Computed values

Calculations on Al_{Mg}-Ti_{Mg} in B1 magnesia (charge +1, spin 1, about C2v symmetry, nucleus: Mg with 6 O at 2.09 to 2.30 Å, 2.98 Å from the atom with the most spin, mean of 2 alike) with hybrid DFT (HSE06) (remark: the isotropic part lacks core polarization) yield an isotropic HFCC of magnesium-25 of 0.34 MHz and an axial component b of the ²⁵Mg hyperfine tensor (A∥ = A_iso + 2b) of -0.21 MHz.